First-principles data

r²SCAN+rVV10 predicts that orthorhombic SSe2Sn2 [Cmc2_1] has an avg. Im ε_inter for λ from 800 to 2500 nm of 16. DFT-r2SCAN gives CaMgAl [Pmmn] an imaginary part of the dielectric constant due to interband transitions at 3 eV of 10 and an imaginary part of the dielectric constant due to interband transitions at 5 eV of 3.3. r²SCAN+rVV10 predicts that tetragonal AuFrI3 [I4/mmm] has an E_f of -0.8 eV atom⁻¹. DFT-r2SCAN predicts that monoclinic Nb2Pd8Pt [C2/m] has an electric field gradient V_zz at Nb of -0.79 ×10²¹ V/m², a η_Q(Nb) of 0.47, a modulus of the niobium nuclear quadrupole coupling e²Qq/h of 6.12 MHz and a frequency of the uppermost Nb NQR line of 1.00 MHz.